| Formula | Space group | System | Theory | Calculated VBM–CBM gap [eV] | experimental value |
|---|---|---|---|---|---|
| C3NH5Cl | - | sheet | HSEsol | 5.45 | - |
| SrYMg4Pt2 | No. 38 | -2% [100] uniaxial strain | HSE06 | 0.00 | - |
| HgScAlSe2Te2 | No. 5 | using the HgAlGaSe2Te2 cell parameters | HSE06 | 1.65 | - |
| Sc2GeSe4 | No. 2 | - | TPSSh | 0.95 | - |
| KGaS2 | No. 5 | - | mBEEF | 3.76 | - |
| bcc Ar | Im-3m | at 4 GPa | HISS | 11.76 | Ar (solid) at ambient pressure: band gap = 14.2 eV (ionization to conduction band bottom) |
| ScFe4Ga | F-43m | spins parallel | PBEsol+SOC | 0.00 | - |
| Pb2HgSSe2 | Cmc21 | - | SCAN0 | 2.09 | - |
| In3CuAl3Ge2 | No. 189 | - | r2SCAN+rVV10 | 0.00 | - |
| FeTe | No. 194 | - | HSEsol | 0.00 | - |
| Ga5Al3TeSe7 | P3m1 | -2.25% biaxial strain in the (0001) plane | SCAN | 0.41 | - |
| half-Heusler ScAuSn | - | - | HSE06 | 0.31 | - |
| Pb3SeTe2 | No. 164 | - | r2SCAN+rVV10 | 0.87 | - |
| VFeCoAu | No. 47 | - | PBEsol+DMFT | 0.00 | - |
| ordered Mg0.5Zn0.5S | No. 115 | +1.5% isotropic strain within the (001) plane | GW (G0W0 from HSE06) | 4.51 | - |
| Sr2ZnPBi | No. 36 | 2 GPa | HSE06 | 0.37 | - |